Compound  Symmetry  System  Method  Remark  Result
monoclinic ZrO2  P21/c  Cl on O's site next to Ta on Zr's site, in its lowest form at each charge  r2SCAN meta-GGA  not checked against measurements  relaxation volume in charge state 0 2.1 Å3
sapphire (aluminium oxide)  -  Ca_Al-C_O pair, in its lowest form at each charge  DD-r2SCAN  the pair may not be bound; not checked against measurements  V_rel (q = -2, E_F = VBM) 20.3 Å3; V_rel (q = -2, E_F = CBM) 4.2 Å3
zinc-blende AlAs  F-43m  O on As's site next to Si on Al's site, in its lowest form at each charge  HSE06 hybrid DFT  the pair may not be bound; not checked against measurements  V_rel (q = +2, E_F = VBM) -6.9 Å3; V_rel (q = +2, E_F = CBM) -13.6 Å3; minimum dE_f/dε over defect orientations for biaxial tensile strain in the (001) plane, q = +2, E_F at the VBM -6 meV/%; max. slope of formation energy vs. (001) biaxial tensile strain across orientational variants of the defect, q = +2, E_F = VBM 114 meV/%; strain derivative of the defect formation energy for uniaxial stress along [110] (tensile strain positive), charge state +2, E_F at the VBM, minimum over defect orientations -14 meV/%; max. dE_f/dε over orientations (uniaxial stress ∥ [110], tensile ε > 0, q = +2, E_F = E_VBM) 112 meV/%
m-hafnium dioxide  -  W_Hf-Lu_Hf pair, in its lowest form at each charge  DD-r2SCAN  not checked against measurements  V_rel (q = +1, E_F = VBM) -1.7 Å3; V_rel (q = +1, E_F = CBM) -0.4 Å3; strain derivative of the defect formation energy, dE_f/dε, for biaxial tension in the (001) plane, q = +1, E_F at the VBM 32 meV/%; formation energy change per unit tensile strain under [100] uniaxial stress, q = +1, E_F at the valence band maximum 41 meV/%
cubic Sc2O3  Ia-3  N on O's site next to interstitial H, in its lowest form at each charge  r2SCAN meta-GGA  the pair may not be bound; not checked against measurements  V_rel (q = +3, E_F = VBM) 9.9 Å3; V_rel (q = +3, E_F = CBM) 13.8 Å3
disilicon dinitride oxide  Cmc21  Al_Si-Al_Si pair, in its lowest form at each charge  HSEsol  not checked against measurements  V_rel (q = +1, E_F = VBM) 10.5 Å3; V_rel (q = +1, E_F = CBM) 20.0 Å3
cassiterite (stannic oxide)  -  Ag_i center, in the lowest form on its migration path  GGA-PBEsol  not checked against measurements  V_rel (q = +2, E_F = VBM) 14.5 Å3; V_rel (q = +2, E_F = CBM) 31.7 Å3
hafnium zirconate  Pc  Ga_Hf-C_O pair, an ordered alloy, in its lowest form at each charge  r2SCAN meta-GGA  not checked against measurements  V_rel (q = +3, E_F = VBM) 7.8 Å3; V_rel (q = +3, E_F = CBM) 14.1 Å3; strain derivative of the defect formation energy, dE_f/dε, for biaxial tension in the (001) plane, q = +3, E_F at the VBM -243 meV/%; formation energy change per unit tensile strain under [100] uniaxial stress, q = +3, E_F at the valence band maximum -197 meV/%
zinc-blende gallium(III) phosphide  F-43m  Re_Ga center, in its lowest form at each charge  HSE06 hybrid DFT  not checked against measurements  V_rel (q = +1, E_F = VBM) 0.6 Å3; V_rel (q = +1, E_F = CBM) -2.6 Å3; strain derivative of the defect formation energy, dE_f/dε, for biaxial tension in the (001) plane, q = +1, E_F at the VBM -4 meV/%; formation energy change per unit tensile strain under [110] uniaxial stress, q = +1, E_F at the valence band maximum -2 meV/%
rutile germanium oxide  P42/mnm  Fe_i center, in the lowest form on its migration path  GGA-PBEsol  not checked against measurements  V_rel (q = +2, E_F = VBM) 13.7 Å3; V_rel (q = +2, E_F = CBM) 30.2 Å3
β-gallia  C2/m  Zr_Ga-N_O pair, in its lowest form at each charge  DD-r2SCAN  the pair may not be bound; not checked against measurements  V_rel (q = +1, E_F = VBM) 10.6 Å3; V_rel (q = +1, E_F = CBM) 17.8 Å3
niobium metal  Im-3m  V_Nb-C_i pair  r2SCAN meta-GGA  -  relaxation volume in a 216-site supercell -2.5 Å3; shortest defect–Nb distance 2.15 Å; d(C–vac) 1.53 Å; Bader charge of the C defect atom -1.69 e